Computed values

PBEsol gives a (0001)-oriented surface of MnFe2Ni9 intermetallic (P-3m1) (film thickness 6.1 Å) a surface energy of 2.5 J/m². r2SCAN predicts that a (10-10)-oriented surface of beta-copper(I) chloride (film thickness 6.6 Å) (remark: doubtful: the cells may differ in a second way, such as a distortion that only some of them made, so their differences needn't come from the stated change) has a surface energy of 0.1 J/m². PET-OMat-S (machine-learned potential) gives a (110)-oriented surface of zirconium tantalum carbide ZrTaC2 (P4/mmm) (film thickness 4.6 Å) a surface energy of 1.5 J/m². PBEsol predicts that the (001) surface of rock-salt PbSe (Fm-3m) (9.2 Å film) has a surface energy of 0.3 J/m². SevenNet-0 (machine-learned potential) gives a (110)-oriented surface of rock-salt barium telluride (film thickness 4.9 Å) a surface energy of 0.3 J/m². r2SCAN+rVV10 gives a (001)-oriented surface of naquite (iron monosilicide) (film thickness 11.1 Å) (remark: doubtful) a surface energy of 3.0 J/m². PBE predicts that a (100)-oriented surface of IrSbS (Pmn21) (film thickness 9.6 Å) has a surface energy of 1.4 J/m². PET-MAD-S 1.6 (machine-learned potential) predicts that a (11-20)-oriented surface of hexagonal close-packed yttrium (film thickness 5.4 Å) has a surface energy of 1.1 J/m². PBEsol gives a (001)-oriented surface of clinocervantite (antimony tetroxide) (film thickness 3.9 Å) a surface energy of 1.0 J/m². r2SCAN+D3(BJ) predicts that a (11-20)-oriented surface of indium gallium phosphide InGaP2 (P3m1) (film thickness 10.0 Å) has a surface energy of 0.8 J/m². PET-OMat-S (machine-learned potential) predicts that a (010)-oriented surface of FeCo2Pt3 intermetallic (C2/m) (film thickness 3.8 Å) has a surface energy of 2.1 J/m². CHGNet 0.3.0 (machine-learned potential) predicts that the (111) surface of L12 Pd3Fe (Pm-3m) (8.8 Å film) has a surface energy of 0.8 J/m². SevenNet-0 (machine-learned potential) gives a (10-10)-oriented surface of hafnium zirconium carbide Hf2ZrC3 (P-3m1) (film thickness 5.7 Å) a surface energy of 3.7 J/m². PBEsol predicts that the (11-20) surface of VBGe2 (P3m1) (7.2 Å film) has a surface energy of 0.3 J/m². PET-OMat-S (machine-learned potential) predicts that a (100)-oriented surface of strontium zirconium titanium oxide Sr2ZrTiO6 (I4/m) (film thickness 5.7 Å) has a surface energy of 0.8 J/m². Tersoff (force field) predicts that a (010)-oriented surface of CSi2 (C2/m) (film thickness 6.5 Å) has a surface energy of 1.6 J/m². r2SCAN gives a (010)-oriented surface of PtCoGeSi (Pmc21) (film thickness 6.0 Å) a surface energy of 1.9 J/m². PBEsol predicts that a (11-20)-oriented surface of rubidium potassium chloride RbKCl2 (R-3m) (film thickness 4.5 Å) has a surface energy of 0.2 J/m². optB88-vdW gives the (11-20) surface of MoRu (P-6m2) (5.5 Å film) (remark: doubtful: it includes the strain energy of another functional's geometry) a surface energy of 2.8 J/m². PBE gives a (10-10)-oriented surface of CoPd intermetallic (R-3m) (film thickness 5.3 Å) (remark: doubtful: it includes the strain energy of another functional's geometry) a surface energy of 1.9 J/m². SevenNet-0 (machine-learned potential) gives a (11-20)-oriented surface of Al2CS (R3m) (film thickness 3.5 Å) a surface energy of 0.6 J/m². PET-OMAD-S (machine-learned potential) predicts that a (001)-oriented surface of GeSiO4 (P21) (film thickness 7.0 Å) has a surface energy of 1.6 J/m². EAM (force field) predicts that a (110)-oriented surface of B2 cobalt aluminide (Pm-3m) (film thickness 8.0 Å) has a surface energy of 1.2 J/m². r2SCAN+D3(BJ)-ATM gives a (11-20)-oriented surface of indium gallium phosphide In4GaP5 (R3m) (film thickness 8.2 Å) a surface energy of 0.8 J/m². PBE predicts that the (100) surface of Pb5S2Se3 (I4/mmm) (4.3 Å film) (remark: doubtful: it includes the strain energy of another functional's geometry) has a surface energy of 0.2 J/m². r2SCAN predicts that a (11-20)-oriented surface of Zn2BeSSe2 (P3m1) (film thickness 9.5 Å) has a surface energy of 0.3 J/m². RPBE+D3 gives the (100) surface of PbCaO2 (Pmma) (9.8 Å film) (remark: doubtful: it includes the strain energy of another functional's geometry) a surface energy of 0.5 J/m². MACE-MPA-0 (machine-learned potential) gives a (010)-oriented surface of scotlandite (lead sulfite) (film thickness 5.3 Å) a surface energy of 0.2 J/m². LDA gives a (0001)-oriented surface of Fe2Ni intermetallic (P-3m1) (film thickness 12.1 Å) (remark: doubtful: it includes the strain energy of another functional's geometry) a surface energy of 3.2 J/m². LDA gives a (101)-oriented surface of L10 CuNi (film thickness 12.0 Å) a surface energy of 2.1 J/m². PET-MAD-S 1.6 (machine-learned potential) gives a (100)-oriented surface of WNbGe2Si2 (C2/m) (film thickness 16.3 Å) a surface energy of 1.6 J/m². PBEsol gives a (110)-oriented surface of Mg2AuCd intermetallic (Fm-3m) (film thickness 7.1 Å) a surface energy of 0.8 J/m².